Calculated properties

revPBE predicts that a 2D sheet of CrNbSe4 (+2.4% biaxial strain in its plane) has a computed band gap of 0.00 eV. PET-OMat-S (machine-learned potential) predicts that Hf3TiN4 in P21/m (-1.2% biaxial strain in the (100) plane) has an energy relative to the unstrained cell of 4.890 meV/atom and a mean in-plane stress, positive in tension of -5.970 GPa. DFT-PBEsol predicts that RbMg4ScAs4 in P2/m has an electron effective mass of 0.38 electron masses. MACE-MPA-0 (machine-learned potential) predicts that Sc3AlO6 in R3, no. 146 has a shear modulus (Hill average) of 89.81 GPa, a Young's modulus (Hill average) of 230.6 GPa, an elastic constant C11 of 320.7 GPa, an elastic constant C12 of 142.5 GPa, an elastic constant C13 of 104.3 GPa and an elastic constant C33 of 270.1 GPa. mBJ gives ZrO2 in P4_2/nmc, no. 137 (-1.2% biaxial strain in the (110) plane) an electron effective mass of 0.99 electron masses. DFT (LDA) predicts that ZrSnS2Se2 in Cm, no. 8 (-2.4% biaxial strain in the (100) plane) has a density of states within about 0.2 eV of the Fermi level of 0.185 states/eV per atom, an energy relative to the unstrained cell of 10.00 meV/atom and a mean in-plane stress, positive in tension of -3.105 GPa. DFT-PBEsol gives half-Heusler TaFeSb (+0.5% biaxial strain in the (001) plane) a lowest optical phonon at the zone centre (negative if imaginary) of 179.5 cm⁻¹, a mean electronic relative permittivity of 21.10 and a long-wavelength refractive index (mean over directions) of 4.593. DFT (r2SCAN) predicts that TiZr2Ta5Si4 in Cmm2, no. 35 (-1% uniaxial strain along [010]) has a lattice constant a of 5.121 Å, a lattice constant b of 8.864 Å, a lattice constant c of 8.772 Å, a density of 10.40 g/cm³, a mean distance to the nearest neighbour of 2.629 Å and a shortest distance from Si to its first shell of neighbours of 2.561 Å. DFT (r2SCAN) predicts that a 2D sheet of SnSiS2Se2 has a lattice constant a of 3.570 Å, a lattice constant b of 6.231 Å, a mean distance to the nearest neighbour of 2.439 Å, a height between the outermost atoms of 2.926 Å, a shortest distance from Sn to its first shell of neighbours of 2.567 Å and a longest distance from Sn to its first shell of neighbours of 2.652 Å. PET-OMat-S (machine-learned potential) predicts that Se in Pmma, no. 51 (+0.75% biaxial strain in the (010) plane) (remark: doubtful: it relaxed to a cell whose proportions differ from the given one's by over 8%) has an energy relative to the unstrained cell of 0.486 meV/atom and a mean in-plane stress, positive in tension of 0.326 GPa. WC predicts that Zn2ScAl3O8 in R-3m has an electron effective mass of 0.35 electron masses. DFT-PBE predicts that ordered NiGe0.5Si0.5 in Pmc2_1, no. 26 has a computed band gap of 0.00 eV.